Task: estimate the PBE result for Al on the Zn site (Al_Zn) (site 2 of 2) in ordered Mg0.5Zn0.5O (Cm) (12.5% Al-doped).
Answer: lattice constant a 11.87 Å, lattice constant b 3.303 Å, lattice constant c 5.675 Å, mean distance from the doped site to its 4 nearest neighbours 1.822 Å and change in volume per atom -0.007 %

Q: What does PBEsol give for N substituting for O (next to 2 Al and 2 Y) in YAlO3 (R32) (2.38% N)?
A: The net spin moment of the cell is 1 μB and the largest spin moment on one atom is 0.522 μB.

Q: What does r2SCAN+D3(BJ) give for HfSnS2Se2 (P2/m)?
A: The lattice constant a is 6.099 Å, the lattice constant b is 3.698 Å, the lattice constant c is 6.530 Å, the density is 5.863 g/cm³, the mean distance to the nearest neighbour is 2.599 Å and the β of the conventional cell is 93.09 °.

Task: estimate the RPBE result for CdInAlO4 (R3m) (remark: doubtful: it includes the strain energy of another functional's geometry).
Answer: energy of formation -1.71 eV/atom

Q: What does LDA give for an iron tetraboride(010) slab (Pnnm) (10.5 Å thick film) (remark: doubtful)?
A: The work function is 6.00 eV.

Q: What does r2SCAN+D3(BJ) give for a neutral Cu-on-Ge antisite defect (Cu_Ge) in copper germanium selenide (Cc) (36-atom supercell, elemental reference states) (remark: doubtful: it includes the strain energy of another functional's geometry)?
A: The defect formation energy is 0.34 eV.

Q: What does PBEsol give for a neutral vanadium-on-Ti antisite defect in TiVO4 (Cmmm) (supercell size: 24 atoms) (remark: doubtful: the average over energy may be far from the value at the Fermi level itself, and can even change the other way)?
A: The density of states within about 0.4 eV of the Fermi level is 0.458 states/eV per atom and the spin polarisation near the Fermi level is 83.77 %.

Q: What does MACE-MPA-0 (machine-learned potential) give for a neutral Nb vacancy (site 3 of 3) in Nb3VSe8 (P3m1) (36-atom cell, from the pure elements) (remark: doubtful: it includes the strain energy of another functional's geometry)?
A: The defect formation energy is 4.03 eV.

Q: What does WC give for a magnesium metasilicate(100) slab (C2/m) (10.3 Å thick film) (remark: doubtful: it includes the strain energy of another functional's geometry)?
A: The surface energy is 1.35 J/m2.

Q: What does RPBE give for I on the Te site (I_Te) (site 1 of 4) in ordered Sb2Se0.5S0.5Te2 (P1) (1 out of 12)?
A: The theoretical widest gap near the Fermi level is 0.600 eV and the theoretical gap between filled and empty levels is 0.000 eV.

Task: estimate the PBE+D3(BJ) result for a neutral N vacancy defect (Vac_N) in calcium nitride fluoride (R-3m) (supercell size: 28 atoms).
Answer: net spin moment of the cell 1 μB and largest spin moment on one atom 0.058 μB

Q: What does PBEsol give for a neutral N vacancy defect (Vac_N) (site 4 of 6) in In3Ga2AlN6 (P3m1) (supercell size: 36 atoms) (remark: doubtful)?
A: The net spin moment of the cell is 0.125 μB and the largest spin moment on one atom is 0.007 μB.

Q: What does AM05 give for N substituting for S in LaSO (Cmce) (25% N) (remark: doubtful: the moment doesn't fit the electron count, so bands are partly filled on this k-mesh)?
A: The net spin moment of the cell is 0.900 μB and the largest spin moment on one atom is 0.408 μB.

Q: What does WC give for the (110) surface plane of clausthalite (lead selenide) (13.2 Å thick film) (remark: doubtful: it includes the strain energy of another functional's geometry)?
A: The surface energy is 0.40 J/m2.

Q: What does PBE+D3(BJ) give for a 2D form of SnSSe (P2/m) (3 monolayers)?
A: The hole mass (harmonic mean over directions) is 0.496 m_e.

Task: estimate the PBEsol result for ordered Sn0.5Si0.5SSe (P1).
Answer: volume 26.5 Å³/atom

Task: estimate the PBEsol result for a neutral Al vacancy defect (Vac_Al) (10-fold site) in YCu4Al8 (Immm) (26-atom supercell, elemental reference states).
Answer: defect formation energy 0.72 eV

Q: What does PBE+D3(BJ) give for a 2D form of ReSTe (R3m) (2 monolayers)?
A: The mean distance to the nearest neighbour is 2.504 Å, the height between the outermost atoms is 10.14 Å and the mean spacing of the layers is 6.602 Å.

Task: estimate the PET-MAD-S 1.6 (machine-learned potential) result for a WC-type tantalum nitride(11-20) slab (8.9 Å thick film).
Answer: surface energy 3.32 J/m2

Q: What does PBEsol give for AgCuAl2 (P4mm)?
A: The density of states within about 0.2 eV of the Fermi level is 0.370 states/eV per atom.

Task: estimate the PBEsol result for a neutral As vacancy (site 2 of 2) in Ga4PAs2Sb (Pmm2) (32-atom cell, from the pure elements).
Answer: defect formation energy 2.95 eV

Q: What does PBE+D3(BJ) give for a 2D form of ZrSnSe4 (P2/m) (1-layer)?
A: The work function is 5.78 eV.

Task: estimate the SevenNet-l3i5+D3(BJ) (machine-learned potential) result for Ta6NbSbN8O8 (P1).
Answer: transverse speed of sound in a polycrystal 2.820 km/s and elastic Debye temperature 395.5 K

Q: What does HSE06@PBE give for CuAu-ordered GaAlN2 (P-4m2)?
A: The theoretical widest gap near the Fermi level is 4.183 eV and the theoretical gap between filled and empty levels is 4.183 eV.

Task: estimate the r²SCAN result for a neutral Ti self-interstitial (Ti_i) in Ba2TiTaO6 (P4/mmm) (30-atom supercell, elemental reference states) (remark: doubtful: it includes the strain energy of another functional's geometry).
Answer: defect formation energy 5.39 eV

Q: What does MACE-MPA-0 (machine-learned potential) give for a Na2Li4InSb(10-10) slab (R-3m) (5.6 Å thick film)?
A: The surface energy is 0.45 J/m2.

Task: estimate the optB88-vdW result for zinc-blende mercury selenide.
Answer: theoretical gap between filled and empty levels 0.000 eV

Task: estimate the r2SCAN+rVV10 result for Ga2AlAsN2 (Pm) (remark: doubtful: it includes the strain energy of another functional's geometry).
Answer: energy of formation -0.53 eV/atom

Task: estimate the EAM (force field) result for TaW3Mo (Fmm2).
Answer: shear modulus (Hill average) 127.2 GPa, Young's modulus (Hill average) 330.8 GPa, Poisson's ratio (Hill average) 0.300, longitudinal speed of sound in a polycrystal 5.116 km/s, transverse speed of sound in a polycrystal 2.735 km/s and elastic Debye temperature 359.6 K

Q: What does PBEsol give for O on the F site (O_F) (site 2 of 4) in Mg3NiF8 (P2/m) (12.5% O-doped)?
A: The net spin moment of the cell is 3 μB and the largest spin moment on one atom is 1.747 μB.

Q: What does PET-OMat-S (machine-learned potential) give for a phenacite-type germanium nitride(0001) slab (6.2 Å thick film)?
A: The surface energy is 1.88 J/m2.

Q: What does MACE-MPA-0 (machine-learned potential) give for a neutral Co-on-Fe antisite in FeCoB (Ima2) (under +1.5% of biaxial strain in the (001) plane ({100} on the underlying tetragonal axes), 24-atom cell, from the pure elements)?
A: The defect formation energy is 0.10 eV.